Relaxed structures from a DFT study of Ge on C's site next to interstitial C in C (Fd-3m)

They can include metastable forms and reference structures, such as a clean host or a free molecule. Learned potentials proposed many of the starting structures, and made any amorphous part.

A periodic cell (C256Ge), relaxed in HSE06:
257
Lattice="-7.0907 7.0907 7.0907 7.0907 -7.0907 7.0907 7.0907 7.0907 -7.0907" pbc="T T T"
C 7.935 6.224 -4.399
C 5.322 5.324 -3.553
C 8.861 5.317 -3.543
C 7.06 7.096 -3.519
C 5.307 8.87 -3.539
C 6.21 2.666 -2.663
C 4.44 4.446 -2.669
C 7.977 4.431 -2.66
C 4.432 7.967 -2.66
C 6.193 6.208 -2.649
C 7.097 1.775 -1.776
C 10.637 1.767 -1.762
C 3.591 1.872 -1.81
C 8.864 3.543 -1.771
C 5.338 3.572 -1.779
C 3.551 5.326 -1.778
C 7.093 5.323 -1.772
C 5.315 7.086 -1.767
C 3.551 8.836 -1.779
C 6.214 0.894 -0.895
C 9.753 0.882 -0.883
C 2.744 1.046 -0.941
C 0.886 2.704 -0.886
C 4.463 2.709 -0.897
C 7.98 2.661 -0.888
C 2.664 4.449 -0.889
C 6.216 4.444 -0.888
C 9.741 4.436 -0.885
C 0.886 6.202 -0.885
C 4.434 6.205 -0.883
C 7.976 6.204 -0.885
C 2.662 7.958 -0.888
C 6.209 7.968 -0.882
C 4.452 9.712 -0.885
C 2.693 11.363 -0.926
C 3.664 0.153 -0.15
C 1.685 12.003 -0.086
C 5.347 1.808 -0.008
C 8.864 1.771 -0.003
C 1.787 1.856 0.015
C 3.558 3.575 -0.002
C 7.1 3.554 -0.002
C 1.774 5.326 0.002
C 5.325 5.324 0.002
C 8.859 5.32 0.002
C 3.549 7.082 0.004
C 1.772 8.83 0
C 5.332 8.841 0.003
C 3.577 10.565 0
C -0.037 0.22 0.073
C 4.462 0.929 0.864
C 7.977 0.877 0.874
C 11.52 0.897 0.882
C 2.666 2.705 0.895
C 6.219 2.67 0.878
C 9.746 2.661 0.885
C 0.883 4.449 0.892
C 4.438 4.443 0.886
C 7.979 4.433 0.887
C 2.662 6.203 0.89
C 6.209 6.203 0.89
C 0.884 7.958 0.89
C 4.44 7.962 0.893
C 2.667 9.705 0.895
C 0.846 11.363 0.921
C -0.858 13.316 0.86
C 0.83 1.047 0.972
C 5.315 -0.005 1.76
C 8.865 -0.008 1.76
C 12.414 0.01 1.765
C 3.539 1.79 1.767
C 7.091 1.755 1.752
C 10.632 1.773 1.77
C -0.038 1.872 1.82
C 5.317 3.546 1.765
C 8.858 3.539 1.77
C 1.77 3.575 1.786
C -0.006 5.326 1.779
C 3.548 5.322 1.776
C 7.091 5.314 1.775
C 1.775 7.082 1.777
C 5.326 7.083 1.781
C -0.007 8.836 1.779
C 3.553 8.839 1.782
C 1.772 10.565 1.806
C 0.008 12.4 1.757
C 1.622 0.153 1.892
C 7.977 -0.889 2.649
C 11.53 -0.883 2.648
C 6.198 0.873 2.646
C 9.75 0.871 2.644
C 7.973 2.62 2.629
C 6.202 4.416 2.649
C -0.885 11.52 2.649
C 4.449 -0.905 2.677
C -0.899 0.909 2.67
C 2.635 0.929 2.69
C 0.875 2.709 2.691
C 4.427 2.659 2.655
C 11.514 2.664 2.659
C -0.897 4.446 2.668
C 2.658 4.443 2.666
C 9.741 4.43 2.666
C 0.888 6.205 2.662
C 4.435 6.198 2.663
C 7.975 6.202 2.666
C -0.888 7.967 2.661
C 2.664 7.962 2.669
C 0.887 9.712 2.68
C 4.437 9.733 2.666
C 2.667 11.475 2.691
C 7.093 -3.531 3.539
C 10.642 -3.519 3.526
C 8.866 -1.767 3.535
C 3.532 -0.005 3.543
C 7.087 -0.012 3.536
C 10.64 -0.005 3.536
C 8.863 1.738 3.521
C 5.305 1.751 3.533
C 3.537 3.546 3.546
C 7.081 3.478 3.494
C 10.627 3.537 3.544
C 5.314 5.307 3.542
C 0.005 7.086 3.544
C -1.767 8.87 3.535
C 0.005 10.632 3.542
C 5.332 -1.773 3.56
C 1.764 1.808 3.575
C -0.007 3.572 3.566
C -1.781 5.324 3.55
C 1.773 5.324 3.553
C 8.839 5.309 3.557
C 3.553 7.083 3.554
C 1.775 8.841 3.561
C 3.544 10.606 3.571
C 6.2 -4.406 4.428
C 9.763 -4.381 4.405
C 4.428 -2.659 4.438
C 7.979 -2.645 4.426
C 2.651 -0.888 4.432
C 6.208 -0.892 4.436
C 9.753 -0.887 4.424
C 0.877 0.894 4.443
C 4.418 0.873 4.427
C 7.973 0.864 4.419
C 6.187 2.618 4.415
C 9.751 2.605 4.402
C -0.891 2.666 4.439
C 2.649 2.67 4.447
C 7.955 4.32 4.359
C -2.67 4.43 4.434
C 0.884 4.444 4.445
C 4.421 4.416 4.43
C -0.877 6.208 4.422
C 2.662 6.203 4.438
C 6.211 6.174 4.439
C -2.649 7.999 4.42
C 0.89 7.968 4.438
C 4.442 7.971 4.44
C 2.661 9.731 4.447
C -4.458 6.225 4.461
C 6.985 5.089 5.213
C 7.082 -5.264 5.31
C 5.31 -3.531 5.321
C 8.868 -3.516 5.31
C 3.537 -1.773 5.319
C 7.092 -1.767 5.32
C 1.763 -0.002 5.321
C 5.308 -0.012 5.316
C 8.864 -0.011 5.313
C 7.078 1.736 5.306
C -0.004 1.775 5.326
C 3.524 1.755 5.319
C 8.87 3.445 5.266
C -1.777 3.541 5.324
C 5.266 3.478 5.309
C 1.77 3.554 5.328
C -3.562 5.309 5.327
C 0 5.323 5.322
C 3.547 5.314 5.319
C -1.747 7.096 5.288
C 1.775 7.087 5.323
C 5.333 7.089 5.335
C -5.246 7.311 5.282
C 7.901 5.535 6.129
C 6.167 -6.12 6.213
C 4.413 -4.408 6.209
C 6.198 -2.645 6.207
C 4.421 -0.889 6.205
C 2.646 0.877 6.205
C 6.191 0.864 6.202
C 4.4 2.62 6.201
C 7.965 2.6 6.193
C 0.884 2.661 6.209
C 6.13 4.32 6.183
C -0.888 4.431 6.205
C 2.658 4.433 6.207
C -2.627 6.224 6.164
C 0.887 6.204 6.204
C 4.438 6.202 6.203
C -6.12 6.822 6.289
C 5.286 -5.269 7.095
C 3.531 -3.532 7.092
C 7.082 -3.516 7.096
C 5.307 -1.767 7.094
C 0.004 -0.004 7.094
C 3.532 -0.008 7.093
C 7.085 -0.011 7.092
C 5.293 1.738 7.091
C 1.769 1.771 7.092
C 7.038 3.445 7.098
C 0.001 3.543 7.092
C 3.542 3.539 7.087
C -1.771 5.317 7.089
C 1.774 5.32 7.087
C 5.329 5.309 7.068
C 0.002 7.089 7.082
C 3.549 7.09 7.089
Ge -4.516 6.203 7.894
C 6.177 -4.381 7.991
C 4.415 -2.645 7.983
C 2.65 -0.887 7.982
C 6.196 -0.887 7.981
C 0.889 0.882 7.981
C 4.416 0.871 7.978
C -0.872 2.641 7.98
C 6.173 2.605 7.979
C 2.656 2.661 7.974
C -2.628 4.384 7.986
C 0.887 4.436 7.969
C 4.438 4.43 7.969
C -0.887 6.203 7.97
C 2.663 6.203 7.969
C 5.298 -3.519 8.87
C 3.532 -1.768 8.871
C 1.771 0 8.868
C 5.308 -0.005 8.868
C 0.01 1.767 8.865
C 3.542 1.773 8.86
C -1.748 3.516 8.863
C 5.316 3.537 8.855
C 1.773 3.558 8.85
C 0 5.318 8.856
C 3.552 5.323 8.851
C -3.451 5.197 8.959
C 2.654 0.897 9.748
C 0.89 2.682 9.732
C 4.431 2.664 9.742
C -0.881 4.432 9.747
C 2.664 4.446 9.734
C 4.42 -0.883 9.758
C -0.879 0.88 9.761
C 3.537 0.01 10.643
C -1.766 1.769 10.644
C 1.776 1.822 10.605
C 0.016 -0.002 10.652
C 0.894 0.971 11.486

A periodic cell (C256Ge, charge -1, net moment 1 μB), relaxed in HSE06:
257
Lattice="-7.0907 7.0907 7.0907 7.0907 -7.0907 7.0907 7.0907 7.0907 -7.0907" pbc="T T T"
C 5.328 7.102 -5.327
C 7.939 6.228 -4.399
C 5.324 5.324 -3.554
C 7.06 7.097 -3.519
C 5.308 8.87 -3.538
C 6.212 2.667 -2.663
C 4.442 4.448 -2.67
C 7.979 4.433 -2.662
C 4.434 7.966 -2.66
C 6.195 6.209 -2.648
C 7.099 1.776 -1.776
C 10.639 1.77 -1.763
C 3.597 1.879 -1.812
C 8.865 3.545 -1.772
C 5.341 3.575 -1.779
C 3.552 5.326 -1.778
C 7.096 5.324 -1.772
C 5.317 7.085 -1.766
C 3.552 8.833 -1.78
C 2.753 1.051 -0.951
C 6.215 0.896 -0.895
C 9.755 0.884 -0.883
C 0.888 2.703 -0.885
C 4.467 2.713 -0.898
C 7.982 2.662 -0.888
C 2.665 4.45 -0.889
C 6.219 4.447 -0.888
C 9.742 4.438 -0.886
C 0.886 6.202 -0.886
C 4.435 6.205 -0.883
C 2.662 7.956 -0.888
C 6.212 7.967 -0.881
C 4.456 9.707 -0.884
C 2.694 11.331 -0.927
C 3.68 0.162 -0.151
C 1.69 11.911 -0.082
C 10.643 0.001 -0.002
C 5.35 1.812 -0.006
C 8.866 1.772 -0.003
C 1.789 1.856 0.017
C 3.56 3.576 -0.001
C 7.103 3.556 -0.001
C 1.775 5.326 0.003
C 5.327 5.325 0.003
C 3.551 7.081 0.004
C 1.772 8.828 0
C 5.336 8.839 0.003
C 3.583 10.555 -0.001
C -0.029 0.222 0.061
C 4.463 0.931 0.862
C 7.978 0.878 0.874
C 11.523 0.898 0.882
C 2.667 2.705 0.895
C 6.222 2.673 0.878
C 9.747 2.662 0.885
C 0.884 4.45 0.893
C 4.44 4.444 0.888
C 7.981 4.435 0.888
C 2.664 6.203 0.891
C 6.212 6.203 0.892
C 0.884 7.956 0.89
C 4.443 7.961 0.894
C 2.67 9.7 0.897
C 0.845 11.331 0.921
C -0.851 13.321 0.857
C 0.821 1.051 0.981
C 5.312 -0.003 1.758
C 8.866 -0.008 1.759
C 3.54 1.791 1.768
C 7.092 1.757 1.753
C 10.634 1.773 1.769
C -0.039 1.879 1.825
C 5.32 3.548 1.767
C 8.86 3.54 1.771
C 1.772 3.576 1.787
C -0.005 5.326 1.779
C 3.551 5.323 1.779
C 7.093 5.315 1.777
C 1.777 7.081 1.778
C 5.329 7.084 1.783
C -0.007 8.833 1.78
C 3.555 8.837 1.783
C 1.771 10.555 1.811
C 0.013 12.399 1.754
C 1.622 0.162 1.907
C 9.756 -2.643 2.642
C 7.977 -0.889 2.648
C 11.533 -0.882 2.646
C 6.198 0.874 2.645
C 9.751 0.869 2.642
C 7.974 2.622 2.63
C -0.882 11.521 2.647
C 4.436 -0.903 2.663
C -0.898 0.912 2.671
C 2.635 0.931 2.691
C 0.875 2.713 2.695
C 4.428 2.66 2.656
C -0.897 4.448 2.669
C 2.66 4.444 2.667
C 6.205 4.418 2.653
C 9.741 4.432 2.669
C 0.89 6.205 2.663
C 4.439 6.199 2.667
C 7.977 6.203 2.67
C -0.887 7.966 2.661
C 2.667 7.961 2.67
C 0.889 9.707 2.684
C 4.437 9.736 2.664
C 2.665 11.487 2.678
C 7.092 -3.53 3.538
C 10.642 -3.517 3.525
C 1.77 -1.771 3.544
C 8.866 -1.766 3.535
C 3.53 -0.003 3.54
C 7.087 -0.012 3.534
C 10.642 -0.006 3.535
C 8.864 1.734 3.517
C 5.306 1.753 3.533
C 3.54 3.548 3.547
C 7.084 3.481 3.499
C 10.628 3.536 3.544
C 5.321 5.309 3.548
C 0.006 7.085 3.544
C -1.765 8.87 3.535
C 0.007 10.632 3.542
C 5.325 -1.769 3.552
C 1.767 1.812 3.577
C -0.006 3.575 3.569
C -1.782 5.324 3.552
C 1.775 5.325 3.555
C 8.842 5.311 3.561
C -3.555 7.102 3.555
C 3.555 7.084 3.556
C 1.776 8.839 3.563
C 3.542 10.613 3.563
C 6.202 -4.407 4.429
C 9.764 -4.378 4.404
C 4.427 -2.657 4.434
C 7.979 -2.645 4.425
C 2.651 -0.886 4.429
C 6.205 -0.892 4.432
C 9.754 -0.887 4.423
C 0.878 0.896 4.443
C 4.417 0.874 4.425
C 7.973 0.862 4.417
C 6.189 2.619 4.416
C 9.752 2.598 4.396
C -0.891 2.667 4.44
C 2.651 2.673 4.449
C 7.958 4.324 4.366
C -2.672 4.431 4.436
C 0.885 4.447 4.447
C 4.425 4.418 4.433
C -0.876 6.209 4.422
C 2.665 6.203 4.439
C 6.222 6.177 4.449
C -2.647 8.002 4.42
C 0.892 7.967 4.44
C 4.445 7.972 4.441
C 2.662 9.734 4.444
C -4.462 6.23 4.467
C 7.005 5.103 5.233
C 7.084 -5.267 5.312
C 5.31 -3.53 5.319
C 8.869 -3.516 5.31
C 3.537 -1.772 5.317
C 7.091 -1.767 5.318
C 1.765 0 5.32
C 5.307 -0.012 5.314
C 8.864 -0.012 5.312
C 7.078 1.732 5.305
C -0.003 1.776 5.326
C 3.525 1.757 5.319
C 8.873 3.433 5.258
C -1.776 3.541 5.325
C 5.272 3.481 5.311
C 1.772 3.556 5.33
C -3.564 5.309 5.331
C 0 5.324 5.323
C 3.55 5.315 5.321
C -1.747 7.097 5.287
C 1.777 7.087 5.324
C 5.338 7.091 5.337
C -5.257 7.312 5.289
C 6.173 -6.124 6.217
C 4.414 -4.407 6.209
C 6.198 -2.645 6.206
C 0.887 -0.885 6.206
C 4.42 -0.889 6.204
C 2.646 0.878 6.205
C 6.19 0.862 6.201
C 4.403 2.622 6.201
C 7.963 2.593 6.19
C 0.885 2.662 6.21
C 6.139 4.324 6.186
C -0.889 4.433 6.207
C 2.66 4.435 6.208
C 7.932 5.531 6.16
C -2.626 6.228 6.166
C 0.888 6.205 6.205
C 4.442 6.203 6.204
C -6.011 6.811 6.397
C 5.289 -5.268 7.093
C 3.532 -3.531 7.092
C 7.083 -3.516 7.096
C 1.769 -1.77 7.093
C 5.307 -1.766 7.094
C 0.006 -0.004 7.095
C 3.531 -0.008 7.093
C 7.085 -0.012 7.092
C 5.29 1.734 7.092
C 1.77 1.772 7.093
C 7.03 3.433 7.1
C 0 3.545 7.092
C 3.544 3.54 7.087
C -1.774 5.32 7.088
C 1.775 5.321 7.088
C 5.334 5.311 7.069
C 0.002 7.091 7.083
Ge -4.613 6.237 7.796
C 6.176 -4.378 7.992
C 4.415 -2.644 7.984
C 2.65 -0.886 7.983
C 6.196 -0.887 7.982
C 0.889 0.884 7.982
C 4.414 0.869 7.979
C -0.874 2.643 7.98
C 6.168 2.598 7.979
C 2.657 2.662 7.975
C -2.64 4.396 7.983
C 0.887 4.438 7.969
C 4.441 4.432 7.968
C -0.889 6.204 7.969
C 2.664 6.204 7.968
C 3.554 5.324 8.85
C 5.298 -3.517 8.87
C 3.532 -1.767 8.872
C 1.771 0.001 8.87
C 5.307 -0.006 8.869
C 0.01 1.77 8.866
C 3.542 1.773 8.861
C -1.755 3.523 8.86
C 5.316 3.536 8.855
C 1.774 3.56 8.85
C -3.478 5.225 8.931
C -0.001 5.319 8.855
C 2.654 0.898 9.75
C 0.891 2.684 9.732
C 4.432 2.665 9.742
C -0.884 4.434 9.745
C 4.424 -4.425 9.75
C 4.419 -0.882 9.76
C -0.877 0.881 9.763
C -1.765 1.772 10.644
C 1.775 1.823 10.607
C 0.019 0.001 10.656
C 0.898 0.967 11.491

A periodic cell (C256Ge, charge +1, net moment 1 μB), relaxed in DD-r2SCAN (17.3% exact exchange):
257
Lattice="-7.0916 7.0916 7.0916 7.0916 -7.0916 7.0916 7.0916 7.0916 -7.0916" pbc="T T T"
C 7.082 5.327 -5.317
C 5.321 7.093 -5.319
C 6.201 4.434 -4.431
C 4.439 6.209 -4.433
C 7.083 3.548 -3.542
C 5.317 5.316 -3.548
C 3.551 7.091 -3.547
C 4.43 4.415 -2.673
C 7.971 4.438 -2.656
C 6.204 6.204 -2.659
C 4.438 7.977 -2.661
C 2.67 9.74 -2.655
C 9.737 2.68 -2.646
C 10.639 1.783 -1.772
C 5.315 3.527 -1.785
C 8.857 3.551 -1.762
C 3.546 5.289 -1.798
C 7.087 5.315 -1.771
C 5.32 7.091 -1.778
C 3.557 8.86 -1.772
C 1.783 10.619 -1.762
C 6.201 0.887 -0.888
C 4.427 2.647 -0.893
C 7.978 2.649 -0.887
C 2.653 4.416 -0.892
C 6.206 4.399 -0.904
C 4.422 6.159 -0.92
C 7.98 6.201 -0.881
C 2.638 7.96 -0.906
C 0.89 9.74 -0.875
C 0.887 13.286 -0.877
C 3.448 6.969 -0.097
C 3.542 0.003 -0.003
C 7.095 0.007 -0.004
C 10.646 0.004 -0.003
C 1.765 1.767 -0.005
C 5.315 1.764 -0.003
C 8.871 1.768 -0.002
C 3.537 3.524 -0.007
C 7.097 3.518 -0.006
C 1.747 5.289 0.001
C 5.317 5.256 -0.028
C 8.868 5.309 0.005
C -0.002 7.091 0.007
C 7.09 7.083 0.007
C 1.772 8.86 0.012
C -0.001 10.624 0.017
C -0.001 14.18 0
C 2.652 -0.876 0.887
C 6.207 -0.87 0.882
C 9.764 -0.874 0.883
C 13.293 -0.885 0.888
C 0.881 0.886 0.884
C 4.429 0.885 0.884
C 7.984 0.885 0.884
C 11.53 0.885 0.885
C 2.651 2.647 0.882
C 6.206 2.64 0.884
C 9.764 2.644 0.886
C 0.871 4.415 0.885
C 4.425 4.392 0.88
C 8.009 4.376 0.881
C 6.258 6.052 0.854
C -0.888 6.209 0.894
C 2.625 6.159 0.877
C 0.884 7.977 0.893
C -0.888 9.744 0.897
C 2.627 9.793 0.909
C 0.871 11.536 0.895
Ge 4.497 7.982 0.952
C 10.649 -1.761 1.772
C 3.533 -1.746 1.775
C 7.099 -1.746 1.768
C 1.766 0.005 1.772
C 5.316 0.007 1.771
C 8.872 0.005 1.771
C -0.004 1.77 1.771
C 3.541 1.764 1.77
C 7.096 1.762 1.773
C 10.648 1.766 1.772
C -1.771 3.544 1.772
C 1.76 3.527 1.77
C 5.318 3.513 1.773
C 8.887 3.512 1.773
C 7.144 5.216 1.76
C -0.003 5.316 1.772
C 3.517 5.256 1.772
C -1.775 7.093 1.776
C 1.767 7.091 1.775
C -0.004 8.864 1.78
C -1.775 10.636 1.776
C 1.743 10.672 1.78
C 5.409 6.708 1.864
C 3.425 9.012 1.923
C 2.629 -2.613 2.67
C 6.204 -2.618 2.66
C 9.767 -2.638 2.656
C 0.875 -0.875 2.661
C 4.427 -0.87 2.662
C 7.983 -0.874 2.658
C -0.887 0.887 2.658
C 2.657 0.887 2.657
C 6.204 0.884 2.659
C 9.759 0.884 2.66
C 4.429 2.64 2.662
C 7.989 2.638 2.662
C -2.65 2.652 2.659
C 0.882 2.652 2.656
C -0.886 4.434 2.656
C 2.641 4.399 2.661
C 6.215 4.372 2.671
C 9.776 4.4 2.66
C 4.398 6.052 2.713
C 8.047 6.096 2.655
C 0.885 6.204 2.66
C 6.287 7.325 2.742
C -0.889 7.978 2.66
C 2.623 7.997 2.702
C 0.874 9.758 2.668
C 8.87 -1.76 3.543
C -0.003 0.004 3.544
C 7.089 0.005 3.544
C -1.766 1.772 3.543
C 1.775 1.768 3.54
C 8.872 1.762 3.549
C -3.53 3.532 3.545
C 0.003 3.549 3.539
C -1.772 5.327 3.537
C 1.774 5.315 3.542
C -3.546 7.088 3.545
C -0.003 7.096 3.544
C 3.552 7.083 3.545
C -1.776 8.861 3.543
C 3.502 -3.454 3.585
C 7.099 -3.496 3.554
C 1.754 -1.749 3.552
C 5.313 -1.746 3.554
C 3.54 0.007 3.55
C 5.317 1.762 3.551
C 3.539 3.518 3.552
C 7.102 3.51 3.557
C 5.305 5.216 3.599
C 8.906 5.262 3.556
C 7.192 6.891 3.647
C 1.744 8.869 3.578
C 7.982 -2.636 4.437
C 2.652 -0.873 4.441
C 6.203 -0.874 4.438
C 9.753 -0.887 4.426
C 0.897 0.889 4.42
C 4.429 0.885 4.439
C 7.973 0.881 4.428
C 2.657 2.649 4.433
C 6.207 2.638 4.444
C -0.879 2.667 4.421
C -2.652 4.444 4.418
C 0.889 4.438 4.427
C 7.991 4.396 4.446
C -4.424 6.194 4.434
C -0.886 6.216 4.421
C 2.663 6.201 4.435
C -2.663 7.977 4.428
C 0.874 7.981 4.444
C 4.444 7.992 4.419
C -0.891 9.743 4.429
C 6.198 -4.354 4.474
C 4.419 -2.612 4.459
C 4.425 4.376 4.465
C 6.2 6.096 4.502
C 8.858 -3.549 5.313
C 7.088 -1.76 5.325
C 3.54 -1.749 5.337
C 1.77 0.005 5.323
C 5.316 0.005 5.328
C 8.848 -0.001 5.304
C 0.031 1.777 5.291
C 3.542 1.768 5.326
C 7.093 1.762 5.327
C 5.317 3.512 5.342
C -1.767 3.58 5.29
C 1.782 3.551 5.312
C -3.54 5.32 5.319
C 0.005 5.343 5.301
C 3.55 5.309 5.324
C -5.314 7.084 5.325
C -1.775 7.097 5.313
C 1.777 7.097 5.317
C 5.331 7.083 5.318
C -3.552 8.858 5.312
C -0.007 8.86 5.322
C 5.313 -3.5 5.35
C 7.1 5.263 5.361
C 4.435 -4.423 6.21
C 7.971 -4.437 6.198
C 2.66 -2.656 6.211
C 6.201 -2.638 6.223
C 4.428 -0.874 6.219
C 7.971 -0.887 6.208
C -0.845 0.906 6.169
C 2.655 0.888 6.213
C 6.204 0.884 6.214
C 4.431 2.644 6.22
C -2.638 2.702 6.174
C 0.899 2.68 6.193
C -4.43 4.433 6.209
C 2.664 4.436 6.207
C 6.205 4.4 6.231
C -0.877 4.478 6.176
C -2.66 6.216 6.199
C 0.894 6.218 6.199
C 4.434 6.201 6.205
C -4.435 7.974 6.204
C 2.666 7.98 6.202
C 6.205 7.975 6.203
C -1.624 1.92 6.972
C 0.038 3.638 7.048
C 5.318 -5.319 7.091
C 7.081 -3.551 7.092
C 3.547 -3.546 7.096
C 5.317 -1.761 7.104
C 3.542 0.004 7.101
C 1.772 1.783 7.094
C 5.317 1.766 7.103
C 3.549 3.546 7.094
C -3.541 3.563 7.097
C -5.32 5.32 7.098
C -1.772 5.346 7.08
C 1.79 5.343 7.087
C 5.321 5.313 7.096
C -0.832 2.808 7.893
C 6.202 -4.436 7.976
C 4.434 -2.658 7.981
C 2.658 -0.89 7.981
C 0.872 0.9 7.991
C 4.429 0.885 7.985
C 2.663 2.669 7.981
C 4.434 4.433 7.981
C -2.668 4.474 7.971
C 0.912 4.48 7.966
C 0.049 1.975 8.79
C 3.549 -1.779 8.868
C 1.771 -0.009 8.878
C 3.544 1.773 8.865
C -1.787 3.623 8.851
C 1.803 3.592 8.86
C 4.433 -0.885 9.748
C -0.975 1.506 9.664
C 0.927 2.738 9.745
C 4.429 2.656 9.749
C 2.656 0.884 9.752
C -2.745 2.808 9.807
C 1.763 1.773 10.622
C 3.545 3.541 10.628
C -1.849 1.975 10.688
C 0.884 0.868 11.523
C 2.651 2.655 11.518
C -0.016 1.773 12.402
